DFT results

## CaF2 (space group Fm-3m), interstitial Ca, under the most favorable growth conditions for the defect
r²SCAN with HSE06 band edges results
E_form (E_F at midgap): -1.78 eV

## Sn2Sc6O (space group Fm-3m), (111) slab, outermost layer a half layer of O, subsurface Sc3Sn
r²SCAN results
E_vac − E_F: 3.59 eV

## CrSb2 (space group Pnnm), (101) slab, outermost layer Sb, subsurface Cr
r²SCAN results
outward displacement of the outermost Sb atoms relative to the slab centre: -0.16 angstrom

## Na2IrO6H6 (space group P-1), (010) slab, outermost layer H, subsurface O
r²SCAN+rVV10 results
outward displacement of the outermost H atoms relative to the slab centre: 0.33 angstrom